First-principles data

RuIn3 in P42/mnm, -1.5% biaxial strain in the (110) plane / HSE06 hybrid DFT / strain normal to the (110) plane: 1.025 %